Calculated properties

Compound	System	Functional	Remark	net atoms-in-molecules (Bader) charge on the adsorbate [e]	Vacuum level shift ΔE_vac due to adsorption [eV]
SiMe3(OMe) adsorbed on dried amorphous SiO2, with strained, exposed Si and 1.4 free OH per nm²	adsorbed without dissociation, 0.69/nm²	r2SCAN+rVV10	one small patch, and a learned potential made the glass; the surface is metastable, as it has a lower form	0.05	-1.20